Relaxed structures from a DFT study of a free-standing (001) film of 6 cation layers cut from monoclinic (P21/c) Hf0.5Zr0.5O2; Hf and Zr in alternate planes, 2×1 cell, bare, doped with 1 Zn for Hf and 1 O vacancy per 53 Å² cell

They can include metastable forms, forms that only their symmetry keeps from distorting, and reference structures, such as a clean host or a free molecule. Many lattices were held, and may come from another functional. Learned potentials proposed many of the starting structures, and made any amorphous part.

A film (11 Hf, 47 O, 1 Zn and 12 Zr atoms), relaxed in r2SCAN+rVV10:
71
Lattice="10.2174 0 0 0 5.2076 0 0 0 29.3" pbc="T T F"
O 9.228 1.472 7.004
O 6.889 4.339 7.046
O 4.025 4.415 7.096
O 1.095 4.087 7.23
Zr 5.49 3.399 7.995
Hf 8.043 0.359 8.053
Zr 0.117 2.682 8.136
Hf 2.564 4.857 8.338
O 6.7 1.754 8.609
O 1.649 1.485 8.677
O 8.958 3.984 9.151
O 3.89 3.596 9.47
O 3.848 0.946 9.609
O 9.105 1.352 9.678
O 6.35 4.08 9.783
O 1.273 3.838 9.888
Hf 2.623 2.308 10.521
Hf 7.593 2.506 10.47
Zr 4.817 4.979 10.931
Zr 9.968 5.003 10.863
O 6.37 1.173 11.339
O 1.263 1.075 11.392
O 8.384 3.917 11.805
O 3.255 3.862 11.952
O 3.683 1.302 12.2
O 8.785 1.33 12.198
O 5.727 4.141 12.656
O 0.555 4.17 12.66
Hf 7.272 0.252 13.119
Hf 2.145 0.205 13.156
Zr 9.514 2.804 13.517
Zr 4.384 2.829 13.553
O 0.891 1.566 14.001
O 5.994 1.574 13.974
O 2.816 3.939 14.543
O 7.952 3.937 14.46
O 3.259 1.29 14.811
O 8.363 1.282 14.8
O 5.224 3.63 15.344
O 0.103 3.579 15.359
Hf 6.835 2.401 15.746
Hf 1.718 2.364 15.803
Zr 3.962 5.005 16.184
Zr 9.085 4.986 16.153
O 0.482 0.981 16.622
O 5.561 1.064 16.606
O 2.405 3.894 17.146
O 7.502 3.897 17.09
O 7.926 1.348 17.429
O 2.825 1.335 17.466
O 9.897 4.172 17.97
O 4.776 4.253 18.015
Hf 1.348 0.115 18.423
Hf 6.356 0.31 18.405
Zr 8.593 2.852 18.753
Zr 3.505 2.865 18.885
O 10.17 1.437 19.235
O 5.088 1.571 19.343
O 1.839 3.75 19.694
O 7.156 4.073 19.656
O 2.425 1.177 20.136
O 7.513 1.432 20.137
O 9.517 3.595 20.613
O 4.351 3.718 20.661
Zr 0.754 2.196 20.872
Zn 4.055 0.362 20.985
Hf 6.019 2.68 21.133
Zr 8.326 5.062 21.303
O 9.895 0.977 21.996
O 5.244 1.256 22.136
O 7.163 3.874 22.296

A film (11 Hf, 47 O, 1 Zn and 12 Zr atoms), relaxed in r2SCAN+rVV10:
71
Lattice="10.2174 0 0 0 5.2076 0 0 0 29.3" pbc="T T F"
O 9.207 1.489 6.989
O 6.862 4.349 7.044
O 4 4.424 7.094
O 1.067 4.109 7.226
Hf 8.024 0.372 8.038
Zr 5.465 3.408 7.996
Zr 0.095 2.696 8.126
Hf 2.54 4.872 8.334
O 6.682 1.764 8.6
O 1.633 1.505 8.663
O 8.931 3.994 9.144
O 3.864 3.612 9.469
O 3.825 0.96 9.607
O 9.089 1.363 9.659
O 6.321 4.083 9.787
O 1.245 3.849 9.883
Hf 2.598 2.322 10.516
Hf 7.577 2.515 10.46
Zr 4.79 4.99 10.929
Zr 9.943 5.019 10.854
O 6.343 1.185 11.328
O 1.242 1.083 11.376
O 8.352 3.936 11.799
O 3.222 3.877 11.953
O 3.657 1.32 12.2
O 8.758 1.355 12.168
O 0.519 4.201 12.663
O 5.688 4.166 12.667
Hf 7.246 0.272 13.101
Hf 2.119 0.222 13.153
Zr 9.483 2.821 13.504
Zr 4.348 2.846 13.557
O 0.876 1.604 13.97
O 5.968 1.6 13.961
O 2.778 3.954 14.548
O 7.913 3.955 14.456
O 3.232 1.297 14.818
O 8.34 1.297 14.75
O 0.054 3.572 15.363
O 5.177 3.635 15.363
Hf 6.811 2.422 15.72
Hf 1.688 2.381 15.795
Zr 9.064 5.024 16.128
Zr 3.914 5.007 16.206
O 0.484 0.966 16.571
O 5.526 1.067 16.588
O 7.449 3.948 17.095
O 2.354 3.894 17.159
O 7.914 1.401 17.33
O 2.789 1.341 17.484
O 9.844 4.25 17.965
O 4.714 4.256 18.067
Hf 6.363 0.31 18.34
Hf 1.312 0.127 18.438
Zr 8.558 2.898 18.725
Zr 3.431 2.838 18.912
O 10.186 1.552 19.138
O 5.011 1.499 19.321
O 1.791 3.767 19.713
O 7.019 4.039 19.68
O 7.522 1.408 19.905
O 2.388 1.179 20.197
O 9.392 3.643 20.601
Zn 4.153 0.254 20.82
O 4.293 3.546 20.777
Zr 0.61 2.229 20.861
Hf 6.058 2.577 21.029
Zr 8.017 5.081 21.375
O 5.856 0.782 21.821
O 9.67 0.989 21.897
O 7.184 3.567 22.311

A film (11 Hf, 47 O, 1 Zn and 12 Zr atoms), relaxed in r2SCAN+rVV10:
71
Lattice="10.2174 0 0 0 5.2076 0 0 0 29.3" pbc="T T F"
O 9.097 1.375 7.01
O 6.777 4.25 7.026
O 3.913 4.333 7.083
O 0.995 3.964 7.209
Zr 5.374 3.315 7.975
Hf 7.907 0.268 8.061
Zr 10.21 2.587 8.13
Hf 2.444 4.756 8.328
O 6.561 1.666 8.623
O 1.502 1.366 8.695
O 8.854 3.908 9.13
O 3.778 3.49 9.455
O 3.718 0.841 9.605
O 8.964 1.275 9.687
O 6.244 4.018 9.754
O 1.168 3.748 9.866
Hf 2.502 2.209 10.516
Hf 7.448 2.415 10.478
Zr 9.86 4.913 10.839
Zr 4.696 4.876 10.922
O 1.128 1.008 11.416
O 6.226 1.091 11.375
O 8.291 3.82 11.777
O 3.158 3.755 11.941
O 3.56 1.188 12.195
O 8.65 1.221 12.207
O 0.479 4.033 12.587
O 5.661 3.965 12.592
Hf 7.152 0.127 13.12
Hf 2.021 0.103 13.155
Zr 4.294 2.716 13.541
Zr 9.414 2.713 13.481
O 5.803 1.33 14.074
O 0.741 1.418 14.051
O 7.865 3.819 14.41
O 2.768 3.852 14.515
O 3.135 1.225 14.792
O 8.234 1.168 14.813
O 0.089 3.616 15.211
O 5.198 3.578 15.292
Hf 6.716 2.231 15.782
Hf 1.6 2.325 15.776
Zr 8.972 4.852 16.127
Zr 3.928 4.952 16.159
O 0.229 1.087 16.739
O 5.319 1.235 16.899
O 7.646 3.546 16.988
O 2.392 3.84 17.089
O 2.684 1.249 17.347
O 7.75 1.016 17.509
O 10.014 3.899 17.784
O 4.846 4.202 17.907
Zn 4.025 2.49 18.041
Zr 1.266 0.037 18.275
Zr 8.736 2.563 18.611
Hf 6.156 0.23 18.752
O 10.026 1.084 19.394
O 7.517 4.009 19.495
O 4.954 1.766 19.611
O 2.214 0.485 20.043
O 7.529 1.425 20.194
O 10.072 3.547 20.394
O 5.203 4.539 20.589
Hf 0.945 1.944 20.997
Zr 8.802 5.053 21.037
Hf 6.378 2.971 21.11
Zr 3.994 0.918 21.223
O 2.668 2.329 21.82
O 10.031 0.918 22.157
O 7.68 3.962 22.184
O 5.378 1.786 22.29

A film (11 Hf, 47 O, 1 Zn and 12 Zr atoms), relaxed in r2SCAN+rVV10:
71
Lattice="10.2174 0 0 0 5.2076 0 0 0 29.3" pbc="T T F"
O 9.214 1.496 7.018
O 6.886 4.375 7.032
O 4.016 4.451 7.086
O 1.093 4.104 7.227
Zr 5.484 3.437 7.979
Hf 8.022 0.388 8.066
Zr 0.103 2.712 8.14
Hf 2.556 4.887 8.333
O 6.686 1.796 8.612
O 1.627 1.506 8.689
O 8.957 4.02 9.151
O 3.889 3.627 9.463
O 3.84 0.979 9.592
O 9.087 1.389 9.693
O 6.354 4.138 9.754
O 1.271 3.873 9.888
Hf 2.619 2.338 10.513
Hf 7.576 2.551 10.469
Zr 4.813 5.014 10.918
Zr 9.969 5.041 10.864
O 6.363 1.209 11.338
O 1.257 1.118 11.404
O 8.393 3.95 11.798
O 3.255 3.895 11.95
O 3.685 1.326 12.179
O 8.78 1.361 12.22
O 5.753 4.137 12.602
O 0.556 4.207 12.665
Hf 7.268 0.271 13.113
Hf 2.145 0.248 13.158
Zr 9.514 2.842 13.52
Zr 4.396 2.851 13.529
O 0.886 1.605 14.012
O 5.982 1.569 13.979
O 2.824 3.962 14.542
O 7.96 3.976 14.452
O 3.263 1.323 14.784
O 8.35 1.317 14.83
O 5.256 3.67 15.268
O 0.112 3.647 15.364
Hf 1.746 2.446 15.785
Hf 6.803 2.399 15.761
Zr 9.061 5.014 16.145
Zr 3.972 5.01 16.186
O 0.431 1.097 16.62
O 5.564 1.086 16.644
O 7.575 3.849 17.078
O 2.339 3.983 17.144
O 2.835 1.396 17.404
O 7.937 1.283 17.503
O 4.874 4.16 17.845
O 9.903 4.236 18.05
Zr 1.33 0.244 18.289
Hf 6.399 0.127 18.426
Zn 4.018 2.588 18.418
Zr 8.68 2.781 18.76
O 0.107 1.625 19.233
O 5.108 1.325 19.333
O 7.132 3.798 19.666
O 2.058 0.515 20.322
O 7.441 1.105 20.288
O 4.362 3.53 20.469
O 9.478 3.397 20.738
Hf 5.807 2.206 21.077
Hf 0.62 1.953 21.188
Zr 8.15 4.704 21.424
Zr 3.302 4.71 21.513
O 1.969 3.225 21.989
O 9.663 0.723 22.141
O 4.701 0.893 22.09
O 6.85 3.497 22.282

A film (11 Hf, 47 O, 1 Zn and 12 Zr atoms), relaxed in r2SCAN+rVV10:
71
Lattice="10.2174 0 0 0 5.2076 0 0 0 29.2" pbc="T T F"
O 9.105 1.438 6.997
O 6.787 4.318 7.004
O 3.918 4.394 7.059
O 0.996 4.034 7.193
Hf 7.914 0.331 8.047
Zr 5.384 3.381 7.951
Zr -0.001 2.653 8.114
Hf 2.452 4.822 8.305
O 6.573 1.735 8.6
O 1.514 1.436 8.669
O 8.859 3.969 9.123
O 3.789 3.558 9.431
O 3.731 0.91 9.57
O 8.974 1.338 9.675
O 6.255 4.088 9.728
O 1.174 3.814 9.851
Hf 2.514 2.276 10.486
Hf 7.461 2.488 10.455
Zr 9.867 4.978 10.832
Zr 4.707 4.947 10.894
O 6.243 1.159 11.343
O 1.144 1.068 11.387
O 8.294 3.885 11.771
O 3.165 3.825 11.913
O 3.576 1.255 12.153
O 8.666 1.287 12.202
O 5.665 4.048 12.571
O 0.475 4.114 12.594
Hf 2.033 0.179 13.126
Hf 7.161 0.201 13.102
Zr 4.308 2.774 13.501
Zr 9.412 2.786 13.483
O 5.844 1.438 14.024
O 0.755 1.507 14.014
O 7.861 3.909 14.423
O 2.755 3.893 14.481
O 3.149 1.261 14.741
O 8.242 1.265 14.82
O 0.055 3.659 15.244
O 5.173 3.607 15.258
Hf 1.638 2.41 15.738
Hf 6.704 2.312 15.777
Zr 8.959 4.942 16.119
Zr 3.882 4.96 16.134
O 0.269 1.158 16.688
O 5.39 1.127 16.783
O 7.497 3.749 17.036
O 2.277 3.97 17.042
O 2.733 1.351 17.304
O 7.799 1.157 17.519
O 9.932 4.091 17.833
O 4.77 4.116 17.852
Zr 1.262 0.207 18.246
Zn 4.16 2.351 18.174
Hf 6.286 0.013 18.578
Zr 8.762 2.661 18.652
O 10.198 1.379 19.354
O 5.098 1.374 19.538
O 7.515 3.908 19.602
O 2.335 0.898 20.021
O 7.6 1.261 20.287
O 9.983 3.674 20.43
O 5.169 4.057 20.404
Hf 1.02 2.222 20.999
Zr 3.806 0.015 21.116
Hf 6.204 2.51 21.146
Zr 8.689 4.963 21.252
O 2.492 3.606 21.451
O 10.1 1.025 22.075
O 4.952 1.317 22.157
O 7.476 3.723 22.203

A film (11 Hf, 47 O, 1 Zn and 12 Zr atoms), relaxed in r2SCAN+rVV10:
71
Lattice="10.2174 0 0 0 5.2076 0 0 0 29.3" pbc="T T F"
O 9.145 1.531 7.01
O 6.826 4.43 6.998
O 3.964 4.536 7.08
O 1.068 4.097 7.203
Zr 5.424 3.5 7.953
Hf 7.938 0.439 8.061
Zr 0.03 2.749 8.128
Hf 2.491 4.921 8.329
O 6.608 1.86 8.606
O 1.502 1.503 8.749
O 8.907 4.081 9.111
O 3.822 3.652 9.445
O 3.747 1.016 9.599
O 8.999 1.447 9.688
O 6.298 4.227 9.714
O 1.216 3.922 9.87
Hf 2.537 2.376 10.524
Hf 7.502 2.618 10.465
Zr 9.926 5.098 10.83
Zr 4.748 5.056 10.903
O 6.263 1.294 11.335
O 1.16 1.207 11.488
O 8.349 4.045 11.737
O 3.213 3.928 11.928
O 3.597 1.343 12.19
O 8.694 1.463 12.206
O 5.728 4.149 12.555
O 0.549 4.169 12.576
Hf 7.217 0.337 13.083
Hf 2.064 0.244 13.177
Zr 4.364 2.869 13.49
Zr 9.467 2.917 13.519
O 5.882 1.54 14.025
O 0.681 1.439 14.194
O 8.056 4.16 14.357
O 2.807 3.933 14.492
O 3.176 1.299 14.786
O 8.261 1.495 14.822
O 5.263 3.717 15.208
O 0.236 3.849 15.27
Hf 1.664 2.402 15.815
Hf 6.675 2.376 15.808
Zr 9.197 0.028 16.06
Zr 3.925 4.976 16.139
O 5.439 1.05 16.695
O 0.084 1.717 16.938
O 7.735 3.885 16.876
O 2.587 3.694 17.093
O 2.695 1.124 17.388
O 7.8 1.272 17.434
O 4.978 3.914 17.839
O 9.993 4.52 17.922
Zr 8.996 2.796 18.26
Hf 6.481 5.194 18.402
Zn 1.573 4.997 18.461
Zr 3.686 2.528 18.644
O 5.134 1.208 19.3
O 7.413 3.598 19.392
O 2.195 3.484 19.693
O 2.401 0.892 20.151
O 9.765 2.987 20.192
O 7.418 0.755 20.263
O 4.655 3.394 20.523
Hf 5.982 1.97 21.094
Hf 1.104 2.109 21.087
Zr 8.501 4.43 21.062
Zr 3.321 4.603 21.313
O 10.102 0.517 21.539
O 4.724 0.732 22.013
O 7.295 3.241 22.067
O 2.132 3.304 22.302

A film (11 Hf, 47 O, 1 Zn and 12 Zr atoms), relaxed in r2SCAN+rVV10:
71
Lattice="10.2174 0 0 0 5.2076 0 0 0 29.3" pbc="T T F"
O 9.045 1.42 7.009
O 6.728 4.302 7.011
O 3.861 4.394 7.074
O 0.944 4.011 7.207
Zr 5.323 3.369 7.959
Hf 7.85 0.316 8.06
Zr 10.155 2.635 8.127
Hf 2.392 4.808 8.321
O 6.512 1.724 8.609
O 1.444 1.415 8.697
O 8.8 3.953 9.133
O 3.727 3.542 9.443
O 3.664 0.9 9.59
O 8.913 1.32 9.684
O 6.198 4.082 9.73
O 1.114 3.801 9.868
Hf 2.448 2.262 10.509
Hf 7.406 2.48 10.464
Zr 9.807 4.964 10.846
Zr 4.654 4.939 10.901
O 1.077 1.058 11.423
O 6.184 1.153 11.35
O 8.241 3.877 11.78
O 3.111 3.815 11.919
O 3.51 1.242 12.185
O 8.609 1.282 12.201
O 5.612 4.045 12.568
O 0.428 4.072 12.608
Hf 1.976 0.14 13.145
Hf 7.104 0.204 13.115
Zr 4.253 2.778 13.507
Zr 9.363 2.755 13.503
O 5.807 1.477 14.02
O 0.653 1.398 14.085
O 7.845 3.911 14.426
O 2.678 3.859 14.483
O 3.089 1.216 14.802
O 8.188 1.28 14.79
O 5.135 3.672 15.203
O 0.029 3.615 15.31
Hf 1.575 2.297 15.789
Hf 6.666 2.391 15.756
Zr 8.993 5.008 16.122
Zr 3.8 4.905 16.154
O 5.311 1.131 16.708
O 0.18 1.255 16.874
O 2.443 3.634 17.049
O 7.416 3.953 17.008
O 7.745 1.353 17.347
O 2.627 1.091 17.496
O 4.866 3.953 17.792
O 9.849 4.245 17.919
Zn 9.129 2.503 18.048
Hf 6.344 0.106 18.227
Zr 3.609 2.604 18.643
Zr 1.027 0.207 18.726
O 4.899 1.1 19.369
O 2.385 4.021 19.542
O 10.057 1.766 19.609
O 7.297 0.483 19.998
O 2.42 1.444 20.221
O 4.9 3.533 20.412
O 0.054 4.515 20.598
Hf 6.032 1.942 20.977
Hf 1.243 2.964 21.14
Zr 3.657 5.059 21.069
Zr 9.076 0.906 21.198
O 7.756 2.325 21.792
O 4.927 0.909 22.155
O 2.529 3.98 22.22
O 0.235 1.76 22.291

A film (11 Hf, 47 O, 1 Zn and 12 Zr atoms), relaxed in r2SCAN+rVV10:
71
Lattice="10.2174 0 0 0 5.2076 0 0 0 29.2" pbc="T T F"
O 6.738 4.538 7.022
O 8.938 1.73 7.141
O 3.861 4.753 7.193
O 1.104 3.891 7.321
Zr 5.306 3.631 7.948
Hf 7.726 0.602 8.161
Zr 10.038 2.852 8.337
Hf 2.345 4.935 8.451
O 6.317 1.951 8.774
O 8.955 4.458 9.064
O 1.064 1.346 9.198
O 3.645 3.62 9.467
O 3.534 1.014 9.674
O 6.172 4.366 9.687
O 8.699 1.729 9.795
O 1.134 4.015 10.051
Hf 2.385 2.384 10.677
Hf 7.103 2.672 10.679
Zr 9.912 0.239 10.808
Zr 4.562 5.025 10.941
O 6.022 1.171 11.475
O 8.42 4.078 11.65
O 0.729 1.887 11.838
O 3.281 3.733 12
O 3.383 1.175 12.212
O 8.388 1.497 12.199
O 5.85 3.79 12.337
O 0.406 4.655 12.696
Hf 7.207 0.099 13.071
Zr 9.619 2.92 13.094
Zn 2.208 5.08 13.242
Zr 4.378 2.596 13.458
O 5.86 1.24 14.054
O 8.003 3.734 14.304
O 2.921 3.694 14.548
O 8.359 1.024 14.734
O 3.143 1.139 14.811
O 0.207 3.196 15.03
O 5.37 3.526 15.157
Hf 6.929 2.207 15.648
Hf 1.865 2.321 15.84
Zr 9.198 4.744 15.93
Zr 4.112 4.864 16.046
O 0.643 0.724 16.328
O 5.637 0.954 16.608
O 7.669 3.691 16.956
O 2.59 3.763 17.085
O 8.076 1.122 17.367
O 2.899 1.204 17.473
O 10.097 3.939 17.738
O 4.959 4.043 17.866
Hf 1.38 0.029 18.3
Hf 6.52 0.091 18.339
Zr 8.786 2.652 18.637
Zr 3.717 2.684 18.742
O 0.197 1.432 19.104
O 5.293 1.436 19.223
O 2.215 3.849 19.608
O 7.33 3.817 19.555
O 7.643 1.151 20.118
O 2.542 1.18 20.202
O 9.753 3.564 20.412
O 4.63 3.548 20.54
Hf 0.984 2.295 21.013
Hf 6.095 2.266 21.054
Zr 8.498 4.825 21.25
Zr 3.365 4.847 21.321
O 4.931 0.909 21.93
O 10.019 0.924 21.852
O 7.285 3.528 22.15
O 2.11 3.55 22.178

A film (11 Hf, 47 O, 1 Zn and 12 Zr atoms), relaxed in r2SCAN+rVV10:
71
Lattice="10.2174 0 0 0 5.2076 0 0 0 29.2" pbc="T T F"
O 6.623 4.372 6.994
O 8.914 1.421 7.135
O 3.764 4.576 7.194
O 1.018 3.739 7.323
Zr 5.22 3.455 7.948
Hf 7.647 0.361 8.174
Zr 9.998 2.593 8.287
Hf 2.271 4.767 8.462
O 6.339 1.832 8.714
O 8.792 4.091 9.076
O 1.045 1.178 9.175
O 3.597 3.501 9.514
O 6.099 4.258 9.646
O 3.466 0.904 9.673
O 8.688 1.433 9.797
O 1.021 3.78 10.015
Hf 7.207 2.599 10.595
Hf 2.324 2.263 10.675
Zr 9.796 5.111 10.837
Zr 4.565 4.971 10.937
O 6.046 1.156 11.403
O 8.174 4.164 11.578
O 0.852 1.353 11.924
O 3.077 3.804 12.017
O 3.432 1.205 12.229
O 8.41 1.502 12.238
O 5.695 3.882 12.396
O 0.402 4.059 12.656
Hf 7.115 0.14 13.065
Hf 1.983 0.075 13.312
Zr 9.717 2.424 13.531
Zr 4.31 2.737 13.545
O 5.804 1.414 14.032
O 8.105 3.787 14.263
O 0.496 0.786 14.575
O 2.929 3.991 14.558
O 8.183 1.138 14.713
O 3.111 1.357 14.793
O 5.366 3.764 15.136
O 0.143 3.222 15.381
Hf 6.88 2.439 15.651
Zr 9.267 4.901 15.76
Zn 1.925 2.598 15.872
Zr 4.059 5.109 16.074
O 5.597 1.223 16.647
O 7.699 3.979 16.883
O 2.617 4.013 17.141
O 8.108 1.45 17.311
O 2.841 1.352 17.484
O 10.116 4.538 17.676
O 5.057 4.219 17.829
Hf 6.634 0.301 18.28
Hf 1.565 0.151 18.513
Zr 8.947 2.966 18.494
Zr 3.842 2.844 18.641
O 0.36 1.774 18.952
O 5.321 1.544 19.232
O 7.465 4.004 19.476
O 2.367 3.888 19.67
O 7.709 1.314 20.046
O 2.534 1.19 20.256
O 9.922 3.848 20.309
O 4.751 3.695 20.504
Hf 6.179 2.388 21.019
Hf 1.065 2.484 20.974
Zr 8.563 4.998 21.173
Zr 3.496 4.945 21.368
O 10.037 1.147 21.764
O 5.031 1.049 21.948
O 7.384 3.671 22.076
O 2.203 3.671 22.206
